Computed values

## Cs4La3PaS8 (R-3m)
r2SCAN+rVV10 results
ΔE_f: -2.1 eV atom⁻¹

## AcPdPt2Ga2 (P-3m1)
r2SCAN meta-GGA results
ΔE_f: -1.0 eV atom⁻¹